DFT results

Within PBEsol, TaCe3O6Cl3 [No. 176] (ε_biax = +2.4% in the (0001) plane, all other strains zero) is found to have a largest local spin magnetic moment μ_spin of 0.665 μB, a strain energy of 10.92 meV/atom and a mean biaxial stress (tension positive) of 4.855 GPa.
MnCsAs [No. 129] was studied in PBE, where its largest local spin magnetic moment μ_spin equals 3.437 μB.
Within PBE+U, Pd13Eu2Ba5 [No. 164] is found to have a largest local spin magnetic moment μ_spin of 6.740 μB.
Within PBEsol, Gd2O2Se [No. 164] (+1.5% [0001] uniaxial strain) is found to have a largest local spin magnetic moment μ_spin of 6.781 μB, a strain energy of 1.847 meV/atom and a uniaxial stress (tension positive) of 2.257 GPa.
Within HSE06, VHfN2 [No. 123] (collinear AFM, moments changing sign from one (110) plane to the next) is found to have a largest local spin magnetic moment μ_spin of 2.141 μB.
Co2Si2O7 [No. 15] was studied in PBE+U, where its largest local spin magnetic moment μ_spin equals 3.090 μB.
CdCl2-type NiCl2 [No. 166] (ε_biax = +2% in the (0001) plane, all other strains zero) was studied in LDA, where its largest local spin magnetic moment μ_spin equals 1.362 μB, its strain energy equals 6.612 meV/atom and its mean biaxial stress (tension positive) equals 2.817 GPa. When unstrained NiCl2 (CdCl2 type, R-3m) is measured, the ordered moment is 2.11 μB (for Ni).
TaFeLaCsO6 [No. 216] was studied in vdW-DF-C09, where its largest local spin magnetic moment μ_spin equals 3.953 μB.
Within PBE, cubic RuCaO3 [No. 221] (remark: doubtful) is found to have a largest local spin magnetic moment μ_spin of 1.076 μB.
ZrCrO3 [No. 62] was studied in PBE (remark: not the ground state), where its largest local spin magnetic moment μ_spin equals 3.916 μB.
Co3PO4F3 [No. 146] was studied in vdW-DF-cx, where its largest local spin magnetic moment μ_spin equals 2.632 μB.
BaCrO2 [P4/mmm] (-3% biaxial strain in the (001) plane, other dimensions held) was studied in PBE+U, where its largest local spin magnetic moment μ_spin equals 3.342 μB.